Calculated properties

Within PBE+D3, Ag1 Bi1 F4 (R-3m) is found to have an E_f of -2.02 eV/atom.
Pd1 Si4 Ti1 Zr2 (Pm) was studied in PET-MAD-S 1.6 (machine-learned potential), where its E_f equals -0.66 eV/atom.